DFT results

We ran optB88-vdW on BiSbSi₂Se₆ in R3 and found that its E_form is -0.4 eV per atom. We ran r2SCAN meta-GGA on LuRh₃B₂ in P6/mmm and found that its cell volume per atom is 13 A^3/atom. When LaPtAl₂Ge in I4mm is calculated with DFT (PBE), the net magnetic moment μ is 0.0 μ_B/atom. When CaV₂O₅ in C2/c is calculated with r2SCAN meta-GGA, the current spin polarization along the optimal direction is 0.0 %, the maximal altermagnetic spin-splitting energy is 0.00 eV, the average altermagnetic spin splitting is 0.000 eV and the energy of the lowest non-altermagnetic order relative to the lowest altermagnetic order is -184.2 meV per magnetic atom. When HfSe₅ in Cmcm is calculated with r2SCAN+rVV10, the cell volume per atom is 26 A^3/atom. When NbI4 in Cc is calculated with HSE06 hybrid DFT, the calculated smallest direct gap is 0.89 eV. We ran r2SCAN meta-GGA on AgRe₂O₈ in P1̄ and found that its calculated smallest direct gap is 1.03 eV. When rutile iron(II) fluoride in P4₂/mnm is calculated with r2SCAN meta-GGA, the calculated smallest direct gap is 1.28 eV. We ran optB86b-vdW on PdSeS in P2₁ and found that its E_form is -0.3 eV per atom. When MgV₂B₆ in R3̄m is calculated with r2SCAN meta-GGA, the net magnetic moment μ is 0.0 μ_B/atom. When Ag2PbWO6 in R3 is calculated with HSE06 hybrid DFT, the calculated band-gap energy is 1.3 eV. We ran HSE06 hybrid DFT on Be₃MnTe₄ in I4̄2m and found that its maximum local magnetic moment is 4.45 Bohr magnetons and its μ_0M is 0.00 T. When KCu3Te2 in C2/m is calculated with HSE06 hybrid DFT, the calculated smallest direct gap is 1.18 eV. When Ir2As in Fm-3m is calculated with r2SCAN meta-GGA, the incompressibility is 260 GPa. We ran r2SCAN meta-GGA on Ba₃Pd₂O₅ in Immm and found that its E_form is -2.0 eV per atom. We ran r2SCAN+rVV10 on ThCr2Si2-type BaPd2As2 in I4/mmm and found that its E_form is -0.8 eV per atom. When NiCoMn₂Se₄ in I4̄ is calculated with r2SCAN meta-GGA, the E_form is -0.6 eV per atom. We ran DFT (PBE) on Hf₃BiN in Pm3̄m and found that its mass density is 13.47 g/cm^3, its cohesive energy per atom is 5.85 eV per atom and its DOS(E_F) is 1.74 per eV per atom. When ZrNiGa in P6₃/mmc is calculated with r2SCAN meta-GGA, the cell volume per atom is 16 A^3/atom. When Sm₂Ti₂O₅S₂ in I4/mmm is calculated with r2SCAN meta-GGA, the E_form is -3.2 eV per atom. We ran r2SCAN+U on SnVF5 in Ima2 and found that its maximum local magnetic moment is 1.54 Bohr magnetons, its μ_0M is 0.00 T and its energy change from FM to the most stable non-FM ordering is -2 meV per magnetic atom. When PrMg3Bi4 in P-3m1 is calculated with the learned potential PET-OMat, at its own relaxed structure and not DFT's, the MLIP-relaxed volume is 31.13 A^3/atom, the MLIP formation energy (MLIP-relaxed structures) is -0.302 eV per atom and the formation energy with respect to competing phases, with relaxations and energies from the same ML interatomic potential is 42 meV per atom. We ran r2SCAN+rVV10 on PdRuF₆ in R3̄ and found that its net magnetic moment μ is 0.0 μ_B/atom. When Th3Pd2Ga9 in Immm is calculated with r2SCAN meta-GGA, the E_form is -0.6 eV per atom.